Computed values

ScNiRuAl [Pmmm] / r2SCAN / Sc 3d PDOS per atom integrated over occupied states: 1.9 / mean energy of the filled scandium 3d states measured from the Fermi level: -2.62 eV / Ni 3d PDOS per atom integrated over occupied states: 8.9 / mean energy of the filled nickel 3d states measured from the Fermi level: -2.15 eV / Ru 4d PDOS per atom integrated over occupied states: 7.6 / mean energy of the filled ruthenium 4d states measured from the Fermi level: -2.36 eV
LaHfNbO6 [No. 163] / r2SCAN / cohesive energy including spin-orbit coupling: 7.18 eV atom⁻¹
K4PtO4 [No. 12] / r2SCAN / max. atomic-sphere spin moment ms: 0.66 μB
SrCa2BiN [No. 123] / r2SCAN+rVV10 / electron effective mass in the ab plane: 0.65 m_e / electron effective mass me* along the c direction: 0.078 m_e
CsScGe2Br8 [P-3] / r2SCAN+rVV10 / principal EFG component Vzz at the Cs site: -3.40 ×10²¹ V/m² / (Vxx − Vyy)/Vzz at the Cs site: 0.00 / magnitude of the Cs quadrupole coupling constant: 0.282 MHz / highest pure quadrupole resonance frequency of cesium: 0.060 MHz / principal EFG component Vzz at the Sc site: 0.102 ×10²¹ V/m² / (Vxx − Vyy)/Vzz at the Sc site: 0.00
NiPdTe2 [No. 2] / r2SCAN / Te 5p PDOS per atom integrated over occupied states: 4.2 / mean energy of the filled tellurium 5p states measured from the Fermi level: -3.85 eV
La2YGaO [No. 123] / r2SCAN / plasma frequency: 3.83 eV / vF,rms: 4.66 ×10⁵ m/s / resistivity–mean free path product (ρλ): 16.2 ×10⁻¹⁶ Ω m²
BaScTe2F [No. 123] / r2SCAN+rVV10 shifted to the HSE06 gap / calculated excess of the optical onset over the energy gap: 0.71 eV / photon energy hν at the 10 per micron onset of direct absorption: 2.05 eV / direct contribution to the absorption coefficient at 589 nm: 11 per μm / photovoltaic efficiency limit of a 0.5 μm film from direct optical transitions: 14.0 %
ScTi3N4 [No. 65] / r2SCAN (remark: metallic, and in good metals electrons carry most of the heat) / PBEsol Wiedemann-Franz electronic thermal conductivity κel at 300 K: 40 W/mK / Pugh's ratio B/G: 1.41 / longitudinal wave velocity: 10.2 km/s / vt: 6.14 km/s / average sound velocity: 6.79 km/s / Debye temperature: 943 K / minimum lattice thermal conductivity κ_min: 2.7 W/mK
C14H12N2O [No. 2] / r2SCAN+rVV10 / electron band mass: 6.10 m_e
Sc3CrS6 [R-3] / r2SCAN / net spin moment: 0.30 μB/atom
Mn2Rh [No. 63] / r2SCAN / ε1 at 633 nm: 3.9 / imaginary part of the dielectric function at 633 nm: 37
TaNbCo2Sn2 [Pm], 119Sn Mössbauer spectrum / r2SCAN / average isomer shift relative to CaSnO3 or SnO2: 1.41 mm/s
Ge2SiS6 [No. 72] / r2SCAN / principal EFG component Vzz at the Ge site: 1.19 ×10²¹ V/m² / (Vxx − Vyy)/Vzz at the Ge site: 0.85 / magnitude of the Ge quadrupole coupling constant: 5.63 MHz / highest pure quadrupole resonance frequency of germanium: 0.882 MHz / principal EFG component Vzz at the Si site: -0.95 ×10²¹ V/m² / (Vxx − Vyy)/Vzz at the Si site: 0.24
Sr2Pd6Ge [No. 12] / r2SCAN / mean atoms-in-molecules (AIM) charge on Sr: 1.36 e / mean atoms-in-molecules (AIM) charge on Pd: -0.49 e / mean atoms-in-molecules (AIM) charge on Ge: 0.25 e
Er4O3Br4 [Pmm2] / r2SCAN+rVV10 / electron mass parallel to the a-axis: 0.75 m_e / electron effective mass along b: 0.84 m_e / electron effective mass me* along the c direction: 0.93 m_e
Mg4PtCu [I422] / r2SCAN / plasma frequency: 6.08 eV / vF,rms: 8.72 ×10⁵ m/s / resistivity–mean free path product (ρλ): 12.6 ×10⁻¹⁶ Ω m² / ωp,min: 5.06 eV / maximum plasma frequency: 6.53 eV / ρλ product along the best axis: 11.2 ×10⁻¹⁶ Ω m²
L11 CoPt [No. 166] / r2SCAN / net spin moment: 1.12 μB/atom; vs experimental value: CoPt (tetragonal, P4/mmm): saturation moment per atom 1.18 μB
YCu3Pd4O12 [Im-3] / r2SCAN+U / reflectance at 450 nm: 41 % / reflectance at 550 nm: 40 % / reflectance at 633 nm: 37 % / reflectance at 650 nm: 37 %
InAlO3 [No. 148] / r2SCAN / dNN(Al–O): 1.89 angstrom / dNN(In–O): 2.09 angstrom
Rb2Ag2SnTe4 [No. 42] / r2SCAN+rVV10 / average Bader volume of Rb: 27.5 Å^3 / average Bader volume of Ag: 22.7 Å^3 / average Bader volume of Sn: 24.6 Å^3 / average Bader volume of Te: 43.4 Å^3
LaCoTeO6 [No. 149] / HSE06 / calculated bandgap: 4.49 eV
La4NiO8 [No. 65] / HSE06 / calculated bandgap: 2.18 eV
HfNiRuZn [No. 47] / r2SCAN / enthalpy of formation: -0.47 eV atom⁻¹
YMg2Ag2 [P-3m1] / r2SCAN / bare Drude plasma energy: 4.88 eV / lowest principal unscreened plasma frequency: 4.27 eV / ħω of the lowest plasmon: 10.00 eV / Q_LSP (−ε′/ε″) at 633 nm: 0.32 / total solar absorptance of an opaque surface: 40 % / fraction of daylight transmitted by a 10-nm-thick film: 32 %
ScMn2Co9 [No. 166] / r2SCAN / atomic volume: 12.6 Å³ per atom
CaZnSnAs2 [Cmc21] / r2SCAN / calculated Eg^dir (with SOC): 1.14 eV
NaCe4N5 [No. 12] / r2SCAN / plasma frequency: 1.07 eV / vF,rms: 0.87 ×10⁵ m/s / resistivity–mean free path product (ρλ): 44.5 ×10⁻¹⁶ Ω m² / ωp,min: 0.43 eV / maximum plasma frequency: 1.32 eV / ρλ product along the best axis: 29.2 ×10⁻¹⁶ Ω m²
InGaBr2 [No. 11] / r2SCAN+rVV10 shifted to the HSE06 gap / refractive index nc at 589 nm: 2.89 / RI (589 nm, ⊥ bc plane): 3.26 / b-axis refractive index at 589 nm: 3.32
BiNb3O9 [No. 11] / r2SCAN / Pugh's ratio B/G: 1.56 / longitudinal wave velocity: 5.89 km/s / vt: 3.46 km/s / average sound velocity: 3.84 km/s / Debye temperature: 487 K / minimum lattice thermal conductivity κ_min: 1.3 W/mK
Cs3VF6 [No. 14] / r2SCAN+U / energy above the hull (EAH): 0.0 meV/atom / ρ: 4.42 g/cm^3
Sr2CaAs2 [Ibam] / r2SCAN+rVV10 / electron band mass: 0.25 m_e